- clean (111) facet of Cu, reaction RuO4 → RuO3* + O* at a full inhibitor layer of acetylacetone (enol) (bound by Hacac → C5H7O2* + ½ H2; 2.7 per nm²), less one molecule per cell,, cell footprint 1.48 nm²: r2SCAN+rVV10 (remark: not checked against measurements) apparent barrier (transition state vs. separated reactants) -3.40 eV, activation energy Ea referenced to the adsorbed state 0.64 eV, TS energy on the inhibited surface relative to that on the uninhibited surface, each at its best site -0.59 eV, reaction energy before product desorption, relative to the separated reactants -3.51 eV
- clean (110) facet of W, reaction Mo(NMe2)4 → C8H23MoN4* + H* (by C-H scission; Mo(NMe2)4 = tetrakis(dimethylamido)molybdenum) at a full inhibitor layer of bis(dimethylamino)dimethylsilane (bound by SiMe2(NMe2)2 → SiC4H12N* + C2H6N*; 1.3 per nm²), cell footprint 1.48 nm²: rev-vdW-DF2//r2SCAN+rVV10 (remark: not checked against measurements) apparent barrier (transition state vs. separated reactants) 1.13 eV, activation energy Ea referenced to the adsorbed state 1.70 eV, TS energy on the inhibited surface relative to that on the uninhibited surface, each at its best site 4.95 eV, reaction energy before product desorption, relative to the separated reactants 0.35 eV
- amorphous Al2O3 with 7.2 OH per nm², reaction O-H* + MoCl5 → O-MoCl4* + HCl at a full inhibitor layer of acetylacetone (enol) (bound by Hacac + OH* → C5H7O2* + H2O; 3.6 per nm²), 1.11 nm² cell: HSE06-D3(BJ)//r2SCAN+rVV10 (remark: not checked against measurements; a surface atom is drawn up, over an unknown barrier; an unconfirmed saddle; one patch of a glass that a learned potential made; the slab has a lower form) apparent barrier (transition state vs. separated reactants) 1.08 eV, TS energy on the inhibited surface relative to that on the uninhibited surface, each at its best site 2.52 eV
- amorphous SiO2 surface bearing 4.1 OH groups per nm², reaction O-H* + MoO2Cl2 → O-MoO2Cl* + HCl at a full inhibitor layer of 2,2,6,6-tetramethyl-3,5-heptanedione (enol) (bound by Hthd + OH* → C11H19O2* + H2O; 1.4 per nm²), less one molecule per cell,, cell footprint 1.45 nm²: ωB97M-V//r2SCAN+rVV10 (remark: not checked against measurements; one patch of a glass that a learned potential made; the slab has a lower form) apparent barrier (transition state vs. separated reactants) -0.31 eV, activation energy Ea referenced to the adsorbed state 0.67 eV, reaction energy before product desorption, relative to the separated reactants -0.77 eV, overall reaction energy, separated reactants to separated products -0.37 eV
- hydroxylated monoclinic ZrO2(-111), with 4.5 bridging OH per nm², reaction Zr(NMe2)4 → Zr(NMe2)3* + NMe2* (Zr(NMe2)4 = tetrakis(dimethylamido)zirconium) at a full inhibitor layer of bis(dimethylamino)dimethylsilane (bound by SiMe2(NMe2)2 + H* → SiC4H12N* + C2H7N; 2.3 per nm²), 1.33 nm² cell: ωB97M-V//r2SCAN+rVV10 (remark: not checked against measurements; from a constrained structure, not a true saddle; the reference layer relaxed to a lower form) apparent barrier (transition state vs. separated reactants) 4.52 eV, activation energy Ea referenced to the adsorbed state 5.21 eV, TS energy on the inhibited surface relative to that on the uninhibited surface, each at its best site 6.41 eV
- vitreous Si2N2O, reaction Si-N + HF → Si-F + H-N of one molecule with one Si-N bond, one representative bond, d(Si–N) = 1.75 Å, forming ∠Si–N–Si = 109° and 121°, attacked Si bound to 4 N, leaving N to 3 Si: PBE0-D3(BJ) on r2SCAN+rVV10 geometries (remark: barely checked against measurements; a learned potential made the glass; probably about 0.2 eV too low, to judge by coupled cluster on molecules; the attacked bond doesn't fully break) transition-state energy relative to the gas-phase molecule and pristine glass 1.58 eV, activation energy Ea from the lowest-energy pre-reaction state at the bond 1.87 eV
- amorphous Si3N4, surface groups: 4.3 NH2/nm² + 4.3 NH/nm², reaction N-H* + MoO2Cl2 → N-MoO2Cl* + HCl at a full inhibitor layer of acetic acid (bound by AcOH + NH2* → C2H3O2* + NH3; 4.3 per nm²), less one molecule per cell,, cell footprint 1.16 nm²: r2SCAN+rVV10 (remark: not checked against measurements; its edge-sharing tetrahedra may be unusually reactive; one patch of a glass that a learned potential made; the slab has a lower form) apparent barrier (transition state vs. separated reactants) -0.16 eV, activation energy Ea referenced to the adsorbed state 1.16 eV, reaction energy before product desorption, relative to the separated reactants -0.50 eV, overall reaction energy, separated reactants to separated products -0.07 eV
- Cu2O(100) slab with 5.6 bridge-bonded OH per nm² (native Cu oxide model), reaction O-H* + Ru(tmm)(CO)3 → O-Ru(CO)3(tmm·H)* (Ru(tmm)(CO)3 = tricarbonyl(trimethylenemethane)ruthenium) at a full inhibitor layer of 3-hexyne (bound by hexyne + H* → C6H11*; 2.8 per nm²), cell footprint 1.43 nm²: r2SCAN+rVV10 (remark: not checked against measurements) apparent barrier (transition state vs. separated reactants) 2.14 eV, activation energy Ea referenced to the adsorbed state 2.67 eV, TS energy on the inhibited surface relative to that on the uninhibited surface, each at its best site 1.95 eV, reaction energy before product desorption, relative to the separated reactants 1.27 eV
- amorphous HfO2 surface bearing 6.7 OH groups per nm², reaction O-[C3H9Si]* + HfCp2Me2 → O-Hf(C5H5)2Me* + [C3H9Si]Me (HfCp2Me2 = bis(cyclopentadienyl)dimethylhafnium) at a full inhibitor layer of (dimethylamino)trimethylsilane (bound by SiMe3(NMe2) + H* → SiC3H9* + C2H7N; 2.5 per nm²), cell footprint 1.19 nm²: rev-vdW-DF2//r2SCAN+rVV10 (remark: not checked against measurements; from a constrained structure, not a true saddle; one patch of a glass that a learned potential made) apparent barrier (transition state vs. separated reactants) 3.12 eV, activation energy Ea referenced to the adsorbed state 3.78 eV
- clean C54-TiSi2(001), reaction MoO2Cl2 → MoO2Cl* + Cl* at a full inhibitor layer of aniline (bound by aniline → C6H6N* + H*; 4.5 per nm²), cell footprint 1.57 nm²: rev-vdW-DF2//r2SCAN+rVV10 (remark: not checked against measurements; from a constrained structure, not a true saddle; the slab has a lower form; the top may be a constrained point on the way into the layer) apparent barrier (transition state vs. separated reactants) 0.58 eV
- fluorosilicate glass (SiOF) with 7% F (modelled as Si36F8O68), reaction Si-O + HF → Si-F + H-O of one molecule with one Si-O bond, at one 1.63 Å bond picked as typical, with the attacked Si bonded to 4 O, and the leaving O to 2 Si at an angle of 130° to the bond: rev-vdW-DF2 on r2SCAN+rVV10 geometries (remark: barely checked against measurements; the glass is a bond-switching model; probably about 0.2 eV too low, to judge by coupled cluster on molecules) transition-state energy relative to the gas-phase molecule and pristine glass 1.05 eV, activation energy Ea from the lowest-energy pre-reaction state at the bond 0.88 eV
- vitreous Nb2O5, reaction Nb-O + H2O → Nb-OH + H-O of one molecule with one Nb-O bond, representative scissile bond of 2 Å, attacked Nb center 6-fold coordinated by O, departing O 2-fold by Nb with a bond angle of 163°: r2SCAN on r2SCAN+rVV10 geometries (remark: barely checked against measurements; a learned potential made the glass; other bonds change too; probably about 0.2 eV too low, to judge by coupled cluster on molecules; the search is unsure in glasses with a metal; the attacked bond doesn't fully break) transition-state energy relative to the gas-phase molecule and pristine glass 0.72 eV
- amorphous silicon oxycarbide with 9% C and no H (modelled as Si42C10O64), reaction Si-O + H2 → Si-H + H-O of one molecule with one Si-O bond, at one 1.7 Å bond picked for a low transition state, with the attacked Si bonded to 3 O and 1 C, and the leaving O to 2 Si at an angle of 125° to the bond: r2SCAN on r2SCAN+rVV10 geometries (remark: barely checked against measurements; the glass is a bond-switching model; probably about 0.2 eV too low, to judge by coupled cluster on molecules) transition-state energy relative to the gas-phase molecule and pristine glass 1.56 eV, activation energy Ea from the lowest-energy pre-reaction state at the bond 1.60 eV
- clean (0001) facet of Ru, reaction Ru(tmm)(CO)3 → C7H5O3Ru* + H* (by C-H scission; Ru(tmm)(CO)3 = tricarbonyl(trimethylenemethane)ruthenium) at a full inhibitor layer of methanesulfonic acid (bound by MeSO3H → CH3SO3* + ½ H2; 5.7 per nm²), less one molecule per cell,, cell footprint 1.57 nm²: rev-vdW-DF2//r2SCAN+rVV10 (remark: not checked against measurements; the inhibitors move aside, over an unknown barrier) apparent barrier (transition state vs. separated reactants) 1.94 eV, activation energy Ea referenced to the adsorbed state 2.49 eV, TS energy on the inhibited surface relative to that on the uninhibited surface, each at its best site 4.98 eV, reaction energy before product desorption, relative to the separated reactants 1.51 eV
- silicon (100) surface, 2×1 dimer reconstruction, with one hydrogen atom on each dimer atom, reaction Si-H* + MoCl5 → Si-Cl* + MoHCl4 at a full inhibitor layer of butylphosphonic acid (bound by BuPO3H2 + H* → PC4H10O3* + H2; 5.1 per nm²), less one molecule per cell,, cell footprint 1.18 nm²: optB88-vdW//r2SCAN+rVV10 (remark: not checked against measurements; a structure isn't fully relaxed; from a constrained structure, not a true saddle) apparent barrier (transition state vs. separated reactants) 1.45 eV, activation energy Ea referenced to the adsorbed state 2.33 eV, TS energy on the inhibited surface relative to that on the uninhibited surface, each at its best site 1.64 eV
- organosilicate glass (SiCOH) with CH3/Si = 1 (Si22C22O33H66 model), reaction Si-O + HCl → Si-Cl + H-O of one molecule with one Si-O bond, at one 1.64 Å bond picked for a low transition state, with the attacked Si bonded to O at 1.61, O at 1.64, O at 1.64 and C at 1.84 Å, and the leaving O to 2 Si at an angle of 127° to the bond: PBE0-D3(BJ) on r2SCAN+rVV10 geometries (remark: barely checked against measurements; the glass is a bond-switching model; probably about 0.2 eV too low, to judge by coupled cluster on molecules) transition-state energy relative to the gas-phase molecule and pristine glass 0.94 eV, activation energy Ea from the lowest-energy pre-reaction state at the bond 1.42 eV
- clean (100) surface of TiN, reaction MoO2Cl2 → MoO2Cl* + Cl* at a full inhibitor layer of hexamethyldisilazane (bound by SiMe3(NHSiMe3) → Si2C6H18N* + ½ H2; 1.7 per nm²), less one molecule per cell,, cell footprint 1.78 nm²: optB88-vdW//r2SCAN+rVV10 (remark: not checked against measurements; its electronic state is in doubt) apparent barrier (transition state vs. separated reactants) -3.83 eV, activation energy Ea referenced to the adsorbed state 0.75 eV, TS energy on the inhibited surface relative to that on the uninhibited surface, each at its best site -0.34 eV, reaction energy before product desorption, relative to the separated reactants -4.16 eV
- bare Mo(110), reaction MoO2(acac)2 → C10H13MoO6* + H* (by C-H scission; MoO2(acac)2 = bis(acetylacetonato)dioxomolybdenum) at a full inhibitor layer of acetic acid (bound by AcOH → C2H3O* + O* + ½ H2; 3.9 per nm²), less one molecule per cell,, 1.54 nm² cell: r2SCAN+rVV10 (remark: not checked against measurements) apparent barrier (transition state vs. separated reactants) -2.59 eV, activation energy Ea referenced to the adsorbed state 1.17 eV, TS energy on the inhibited surface relative to that on the uninhibited surface, each at its best site 3.94 eV
- amorphous Ta2O5 surface bearing 4.7 OH groups per nm², reaction [C6H6N]* + Ru(tmm)(CO)3 → [C6H6N]Ru(tmm)(CO)2* + CO (Ru(tmm)(CO)3 = tricarbonyl(trimethylenemethane)ruthenium) at a full inhibitor layer of aniline (bound by aniline + OH* → C6H6N* + H2O; 3.9 per nm²), cell footprint 1.27 nm²: optB88-vdW//r2SCAN+rVV10 (remark: not checked against measurements; one patch of a glass that a learned potential made; the slab has a lower form) apparent barrier (transition state vs. separated reactants) 1.70 eV, activation energy Ea referenced to the adsorbed state 2.44 eV, reaction energy before product desorption, relative to the separated reactants 1.76 eV, overall reaction energy, separated reactants to separated products 1.77 eV
- PSG with a 1:8 P:Si atomic ratio (modeled as Si32P4O74), reaction P=O + H2O → P(OH)-OH of one molecule with one P=O bond, at a representative 1.45 Å P=O bond, attack at the P of the PO₄ unit with bonds of 1.45, 1.57, 1.57 and 1.58 Å, double-bond O linked to 1 P: r2SCAN+rVV10 (remark: barely checked against measurements; the glass is a bond-switching model; probably about 0.2 eV too low, to judge by coupled cluster on molecules) transition-state energy relative to the gas-phase molecule and pristine glass 1.09 eV, activation energy Ea from the lowest-energy pre-reaction state at the bond 1.58 eV
- a-SiO2 (1 OH per 6 Si, Si36O75H6 supercell), reaction Si-OH + HF → Si-F + H2O of one molecule with one Si-OH bond, r(Si–O) = 1.62 Å, θ(Si–O–H) = 122°, one bond selected for low ETS, attacked Si CN = 4 (O), leaving O CN = 1 (H) + 1 (Si): PBE0-D3(BJ) on r2SCAN+rVV10 geometries (remark: barely checked against measurements; the glass is a bond-switching model; probably about 0.2 eV too low, to judge by coupled cluster on molecules; the highest of 2 saddles; counted from a lower form of the glass) transition-state energy relative to the gas-phase molecule and pristine glass 0.54 eV
- clean (0001) facet of Co, reaction MoCp2H2 → C10H11Mo* + H* (by C-H scission; MoCp2H2 = bis(cyclopentadienyl)dihydridomolybdenum), cell footprint 0.84 nm²: optB88-vdW//r2SCAN+rVV10 (remark: r2SCAN+rVV10 missed its lab check on barriers; a higher saddle may lie on the way) apparent barrier (transition state vs. separated reactants) -1.47 eV